{"formula": "Ge7C", "sg": "P-3m1", "case": "neutral Ge interstitial, 48-atom cell, Ge-rich", "xc": "DFT (PBE)", "remark": "doubtful: it includes the strain energy of another functional's geometry", "formation energy [eV]": -0.10}
{"formula": "ordered CdS₀.₂Se₀.₈", "sg": "Imm2", "case": "S_Se (q = 0) (site 2 of 2), 30 atoms per supercell, pure elements as reference", "xc": "DFT (PBE)", "formation energy [eV]": -0.03}
{"formula": "TaTiSi₂", "sg": "P-6m2", "case": "V_Si (q = 0), 36 atoms per supercell, pure elements as reference", "xc": "DFT (PBEsol)", "remark": "doubtful", "formation energy [eV]": 2.34}
{"formula": "Sn₆Ge₃Si₅", "sg": "P1", "case": "Sn_Si (q = 0) (next to 2 Si and 2 Sn), 28 atoms per supercell, pure elements as reference", "xc": "DFT-LDA", "remark": "doubtful: it includes the strain energy of another functional's geometry", "formation energy [eV]": -0.10}
{"formula": "NiTiGe", "sg": "Pnma", "case": "Ti_Ge (q = 0), 24 atoms per supercell, pure elements as reference", "xc": "MACE-MPA-0 (machine-learned potential)", "formation energy [eV]": 2.44}
{"formula": "Nb2CP", "sg": "P63/mmc", "case": "neutral P vacancy, 32-atom cell, from the pure elements", "xc": "DFT (PBEsol)", "formation energy [eV]": 2.64}
{"formula": "SrBe3O4", "sg": "P-62c", "case": "neutral O vacancy (3-fold site), 48-atom cell, from the pure elements", "xc": "SevenNet-l3i5 (machine-learned potential)", "formation energy [eV]": 6.71}
{"formula": "MoRu3", "sg": "P63/mmc", "case": "neutral Ru vacancy, 24-atom cell, Mo-rich", "xc": "PET-OMAD-S (machine-learned potential)", "formation energy [eV]": 2.82}
{"formula": "Ti₂HfN₃", "sg": "I4/mmm", "case": "V_N (q = 0) (next to 4 Hf and 2 Ti), 30 atoms per supercell, pure elements as reference", "xc": "optB88-vdW", "remark": "doubtful: it includes the strain energy of another functional's geometry", "formation energy [eV]": 3.92}
{"formula": "InCu₂ScO₄", "sg": "P-3m1", "case": "Sc_Cu (q = 0), referenced to the elemental phases, 32 atoms per supercell, biaxial ε∥ = -1% in (0001)", "xc": "PET-OMAD-S (machine-learned potential)", "formation energy [eV]": -1.84}
{"formula": "ordered Ge₀.₅Si₂.₅N₄", "sg": "Pm", "case": "V_N (q = 0) (site 4 of 8), 28 atoms per supercell, pure elements as reference", "xc": "DFT (PBEsol)", "remark": "doubtful", "formation energy [eV]": 3.46}
{"formula": "AlRbSiO₄", "sg": "P6₃", "case": "V_Rb (q = 0), 42 atoms per supercell, pure elements as reference", "xc": "DFT (PBEsol)", "remark": "doubtful: it includes the strain energy of another functional's geometry", "formation energy [eV]": 4.86}
{"formula": "HgPt₂Fe", "sg": "P4/mmm", "case": "V_Hg (q = 0), 32 atoms per supercell, pure elements as reference", "xc": "DFT (PBE)", "formation energy [eV]": -0.17}
{"formula": "ordered CdSe₀.₇₅Te₀.₂₅", "sg": "P3m1", "case": "V_Te (q = 0), 32 atoms per supercell, pure elements as reference", "xc": "SCAN", "remark": "doubtful: it includes the strain energy of another functional's geometry", "formation energy [eV]": 2.72}
{"formula": "Si₂CGe", "sg": "P3m1", "case": "Si_Ge (q = 0) (site 1 of 2), 32 atoms per supercell, pure elements as reference", "xc": "PET-OMat-S (machine-learned potential)", "formation energy [eV]": -0.32}
{"formula": "ordered Mg₀.₇₅Zn₀.₂₅O", "sg": "R-3m", "case": "Hᵢ (q = 0), 32 atoms per supercell, pure elements as reference", "xc": "DFT (PBEsol)", "formation energy [eV]": 2.92}